Simulation summary

the reaction SiCl2I2* → SiCl2I* + I* on Ni/Si-terminated NiSi(010) (axes b < a < c) by optB88-vdW//rev-vdW-DF2 (remark: not checked against measurements) → reaction energy with each species adsorbed separately -1.45 eV
HCOOH* dissociation to CHOH* + O* on PF3/Mo(110) with 3.6 PF3 species/nm², slab area 1.12 × 10⁻¹⁴ cm² per cell by rev-vdW-DF2 (remark: not checked against measurements) → reaction energy with each species adsorbed separately -1.19 eV
surface reaction CH2CCHC* → CHCCHC* + H* over θ-CuAl2(101) (Al/Cu termination) by RPBE//rev-vdW-DF2 (remark: not checked against measurements) → reaction energy with each species adsorbed separately 0.78 eV
the reaction Rh(cyclo[C(CHCH3)CHCHCHCH])(chd)* → Rh(chd)* + cyclo[C(CHCH3)CHCHCHCH]* on Rh(100), chd: 1,3-cyclohexadiene by rev-vdW-DF2 (remark: this method puts whole depositions too far uphill; a bond is so stretched that an adsorbate may be little more than its pieces; an adsorbate's ring lies on the surface, and has nearly left its metal) → reaction energy with each species adsorbed separately -0.14 eV
TiO2 (amorphous), reaction Ti-O + CH3OH → Ti-OCH3 + H-O of one molecule with one Ti-O bond, one site chosen for a low-lying TS, d(Ti–O) = 2.08 Å, ∠Ti–O–Ti = 143°, 5 O on the attacked Ti, 2 Ti on the leaving O by r²SCAN on r²SCAN+rVV10 geometries (remark: the same calculation in r2SCAN+rVV10 missed its lab check on reaction energies; a learned potential made the glass; other bonds change too; the search is unsure in glasses with a metal; the attacked bond doesn't fully break) → energy of reaction from the separated gas molecule and glass, negative when energetically favored 0.34 eV
monoclinic HfO2(001) hydroxylated to 7.6 bridging OH/nm², reaction O-TaCl4* + H2O → O-TaCl3(OH)* + HCl (co-reactant's ligand exchange; following O-H* + TaCl5 → O-TaCl4* + HCl; the grafted Ta is bonded to two O of the surface), simulation box cross-sectional area: 1.06 nm2 by RPBE//r²SCAN+rVV10 (remark: not checked against measurements; other bonds change too) → energy of the separated products relative to the separated reactants 0.21 eV
AlClI3* → AlI3* + Cl* over the clean Al-terminated D023-ZrAl3(110) surface by r²SCAN+rVV10//rev-vdW-DF2 (remark: this method puts whole depositions too far uphill) → reaction energy with each species adsorbed separately -1.10 eV
SiBrCH3* → CH3* + SiBr* on the Si-terminated HfSi(210) surface (b < c < a) by optB88-vdW//rev-vdW-DF2 (remark: not checked against measurements) → reaction energy with each species adsorbed separately 0.79 eV
bare β-Ga2O3(010), etch step *OH + *OH → *O + H2O(g) (H2O forming from OH and a neighbouring OH; once the site has reacted with 2 HF), 1.37 nm² cell by RPBE//r²SCAN+rVV10 (remark: not checked against measurements; the initial surface may have a lower form; the surface is metastable, as it has a lower form) → ΔEr (final state: separated products) 2.12 eV
Si0.5Ge0.5(100)-2×1 with one H saturating the dangling bond of each dimer atom, etch step (*Ge)2(*SiH)Ge• + SF4(g) → (*Ge)2(*SiH)GeF + SF3(g) (the dangling bond taking F from SF4), simulation box with 1.22 nm² in-plane area by HSE06-D3(BJ)//r²SCAN+rVV10 (remark: not checked against measurements; its electronic state is in doubt; one random arrangement of the alloy) → reaction energy ΔEr (free reactants to adsorbed products, desorption excluded) -0.90 eV
Hf(NH3)I(a) → Hf(NH3)(a) + I(a) on HfN(100)-Hf/N by r²SCAN+rVV10//rev-vdW-DF2 (remark: this method puts whole depositions too far uphill) → reaction energy with each species adsorbed separately 0.50 eV
reaction Al(CH3CH(CH2)CH3)2(iPr-amd)* → Al(CH3CH(CH2)CH3)2* + iPr-amd* on Al/Cu-terminated η2-CuAl(001) (axes b < c < a), iPr-amd: N,N'-diisopropylacetamidinate by RPBE//rev-vdW-DF2 (remark: this method puts whole depositions too far uphill) → reaction energy with each species adsorbed separately -1.11 eV
CH2CHCHC* → CHCHCHC* + H* on Ir(100) by RPBE//rev-vdW-DF2 (remark: not checked against measurements) → reaction energy with each species adsorbed separately -0.34 eV
AlH2Cl(a) → AlH2(a) + Cl(a) on RuAl(110)-Al/Ru by optB88-vdW//rev-vdW-DF2 (remark: this method puts whole depositions too far uphill) → reaction energy with each species adsorbed separately 0.77 eV
the reaction NH* + O* → OH* + N* on Si-terminated CoSi2(111) precovered with 9.9 N per nm², 1.12 nm² cell by r²SCAN+rVV10//rev-vdW-DF2 (remark: not checked against measurements; the surface itself rearranges; the layer rearranges into a higher form than its reference, and a lower one may exist; an adsorbed state may be short-lived; may include a further rebuilding of the surface) → reaction energy with each species adsorbed separately 0.23 eV
surface reaction Ni(cyclo[C(CHCH3)CHCHCHCH])(ads) → Ni(ads) + cyclo[C(CHCH3)CHCHCHCH](ads) on NiAl(100) (Al termination) by RPBE//rev-vdW-DF2 (remark: this method puts whole depositions too far uphill) → reaction energy with each species adsorbed separately -0.19 eV
NH2/NH-terminated a-Si3N4 (4.3 NH2 nm⁻², 4.3 NH nm⁻²), etch step (*N)2(*NH)Si(NH2) + HCl(g) → (*N)(*NH)SiCl(NH2) + *NH (HCl breaking the Si-N back bond (to *N)), scission of the 1.85 Å bond at the Si with starting Si-N bonds of 1.71, 1.71, 1.81 and 1.85 Å, in-plane cell area 1.16 nm² by RPBE//r²SCAN+rVV10 (remark: not checked against measurements; its edge-sharing tetrahedra may be unusually reactive; one patch of a glass that a learned potential made; one site of one small amorphous model; the surface is metastable, as it has a lower form) → E_rxn (product minus isolated reactants) -1.20 eV
As2Se3 (amorphous), reaction Se-Se + H2O → Se-OH + H-Se of one molecule with one Se-Se bond, at one 2.36 Å bond picked for a low product, with the attacked Se bonded to 1 Se and 1 As, and the leaving Se to 1 Se and 1 As at an angle of 108° to the bond by rev-vdW-DF2 on r²SCAN+rVV10 geometries (remark: the same calculation in r2SCAN+rVV10 missed its lab check on reaction energies; a learned potential made the glass) → energy of reaction from the separated gas molecule and glass, negative when energetically favored 0.87 eV
O2* dissociation to 2 O* on Si-terminated tetragonal WSi2(112) in the presence of preadsorbed oxygen (12.9 atoms/nm²), slab area 1.24 × 10⁻¹⁴ cm² per cell by RPBE//rev-vdW-DF2 (remark: not checked against measurements; the surface itself rearranges; the layer rearranges into a higher form than its reference, and a lower one may exist; it may split as it lands; may include a further rebuilding of the surface) → reaction energy with each species adsorbed separately -3.99 eV
dissociation of adsorbed SiBr2N(CH3)2 into adsorbed SiBrN(CH3)2 and Br on Si/Ti-terminated C54 TiSi2(131) (a < b < c setting) by rev-vdW-DF2 (remark: not checked against measurements; a bond is so stretched that an adsorbate may be little more than its pieces; a pose with a barely broken bond is lower) → reaction energy with each species adsorbed separately -0.58 eV
the reaction HCOOH* → CHOH* + O* on Ru(0001) precovered with 1.9 chd per nm², 1.59 nm² cell, chd: 1,3-cyclohexadiene by RPBE//rev-vdW-DF2 (remark: not checked against measurements; an adsorbed state may be short-lived) → reaction energy with each species adsorbed separately -0.28 eV
hydroxylated (101) surface of α-cristobalite SiO2, 4.9 OH nm⁻², all single silanols, reaction O-Ta(NMe2)4* + OH → O-Ta(NMe2)3(OH)* + NMe2 (ligand's substitution by a radical; following O-H* + Ta(NMe2)5 → O-Ta(NMe2)4* + HNMe2; the grafted Ta is bonded to one O of the surface), slab model with a 1.63 nm² lateral cell by ωB97M-V//r²SCAN+rVV10 (remark: not checked against measurements) → overall reaction energy, from separated reactants to separated products -1.63 eV, E(adsorbed products) − E(separated reactants), before desorption -1.93 eV, energy of desorption of the gaseous product 0.30 eV
the reaction ZrCp2Cl2* + SiI3* → ZrCp2Cl* + SiClI3* on Si-terminated ZrSi2(021) (axes c < a < b) by optB88-vdW//rev-vdW-DF2 (remark: this method puts whole depositions too far uphill) → reaction energy with each species adsorbed separately 1.27 eV
reaction Al(CH3CH(CH2)CH3)2(dmap)* → Al(CH3CH(CH2)CH3)2* + dmap* on Al-terminated Ni2Al3(10-11), dmap: 1-dimethylamino-2-propoxide by r²SCAN+rVV10//rev-vdW-DF2 (remark: this method puts whole depositions too far uphill) → reaction energy with each species adsorbed separately -0.37 eV
the reaction Ni(tmeda)Cl2* + Si* → Ni(tmeda)Cl* + SiCl* on Ni(111), tmeda: tetramethylethylenediamine by RPBE//rev-vdW-DF2 (remark: this method puts whole depositions too far uphill) → reaction energy with each species adsorbed separately -1.35 eV
hydroxylated bixbyite In2O3(111), with 3.4 bridging OH per nm², reaction O-InMe2* + O3 → O-InMe(OOOMe)* (oxidant's insertion; following O-H* + InMe3 → O-InMe2* + CH4; the grafted In is bonded to one O and one OH of the surface), 1.78 nm² cell by RPBE//r²SCAN+rVV10 (remark: not checked against measurements) → energy change on going from the separated reactants to the product -2.21 eV
amorphous carbon hydrogenated to 36 at.% H (model composition C96H54), reaction C=C + NH3 → C(NH2)-CH of one molecule with one C=C bond, at one 1.36 Å bond picked for a low transition state, with the attacked C bonded to 3 C, and the double bond's other C to 3 C at angles of 117° and 124° to the bond by r²SCAN+rVV10 (remark: this method missed its lab check on reaction energies; the glass is a bond-switching model) → energy of reaction from the separated gas molecule and glass, negative when energetically favored -0.33 eV
hydroxylated hexagonal La2O3(0001), with 10.0 OH per nm², reaction O-H* + InMe3 → O-InMe2* + CH4 (first ligand exchange), 1.20 nm² cell by ωB97M-V//r²SCAN+rVV10 (remark: not checked against measurements; other bonds change too) → overall reaction energy, from separated reactants to separated products -1.87 eV, E(adsorbed products) − E(separated reactants), before desorption -2.09 eV, energy of desorption of the gaseous product 0.23 eV
clean NiO(100), etch step *Ni + *OH + HF(g) → *Ni-F + H2O(g) (HF turning OH into H2O; once the site has reacted with 1 HF), periodic surface cell, 1.38 nm² in area by ωB97M-V//r²SCAN+rVV10 (remark: not checked against measurements; no Hubbard U; other bonds change too) → overall reaction energy at the most favorable site found, separated reactants to separated products 0.12 eV
SiCl2F* → SiCl2* + F* on the Mo/Si-terminated (110) surface of tetragonal MoSi2 by RPBE//rev-vdW-DF2 (remark: not checked against measurements) → reaction energy with each species adsorbed separately 0.33 eV
adsorbate-free InP(110), reaction Sb (adatom) + P (top layer) → Sb (top layer) + P (adatom) (an adatom's exchange into the top layer), slab model with a 1.47 nm² lateral cell by r²SCAN+rVV10 (remark: not checked against measurements) → energy change of the reaction 0.60 eV
CCHCHCHC* → CCHCCHC* + H* on Si-terminated TiSi(210) (b < c < a) by r²SCAN+rVV10//rev-vdW-DF2 (remark: not checked against measurements) → reaction energy with each species adsorbed separately 0.37 eV